crystal; symmetry; functional; density of states N(E) averaged over approximately E_F ± 0.2 eV [states/eV per atom]
LaZn₅; P6/mmm; revPBE; 0.384